Computed values

* ZnHgMgS3 (P3m1), -1.6% biaxial strain in the (0001) plane: PBEsol strain-induced change in total energy 3.897 meV atom⁻¹, half-trace of the in-plane stress tensor (compression negative) -1.683 GPa